Computed values

PBEsol on r²SCAN geometries gives Pd in solid solution in ScAl [Pm-3m] (rich limits set by the pure elements or spontaneous vacancies, ignoring other compounds) (remark: the same calculation in r2SCAN missed its lab check; may not be converged with the cell's size; this route is in doubt) an equilibrium activation energy for diffusion by the Sc vacancy mechanism, relative to its most stable site (Sc-rich limit) of 3.84 eV and an activation energy for Sc-vacancy-mediated diffusion at equilibrium under Al-rich conditions, referenced to the most stable site of 1.88 eV.